Calculations on an O atom (bonded to 1 H at 1.00 Å, 1 Al at 1.84 Å and 1 Ga at 1.93 Å; bonded to the added H; 0.8 Å into the amorphous Al2O3 from the interface at the Ga face (0001) of GaN) at an O vacancy with added 2 H (charge +4; 1.7 Å into the amorphous Al2O3 from the interface at the Ga face (0001) of GaN) in a stack of Al2O3 on GaN(0001) with HSE06 ΔSCF (remark: atoms' shifts narrowly missed their lab check; one small model of the interface; the glass has partly ordered; includes a wider rearrangement of the stack; the passivant doesn't stay bonded at the defect) yield a ΔE_B(O 1s) referenced to the average line position inside the a-Al2O3 layer without the defect of 2.28 eV.
With HSE06 ΔSCF on r²SCAN geometries, we obtain for an O atom (of a hydroxyl; neighbours Zn at 1.94 Å (which has 4 O), Zn at 1.99 Å (5 O), Zn at 2.07 Å (5 O); H at 0.991 Å; 0.99 Å from the defect) at interstitial H (charge +1; as a hydroxyl; nearest metals Zn at 2.3 Å, Zn at 2.4 Å, Zn at 2.5 Å, Ga at 2.8 Å and Zn at 2.8 Å) in amorphous In-Ga-Zn oxide (In:Ga:Zn = 1:3:6) (remark: a learned potential made the glass; without the cell's charged background, about 0.2 eV higher per unit of positive charge) an O 1s BE shift vs. mean O BE of the defect-free film of 1.65 eV.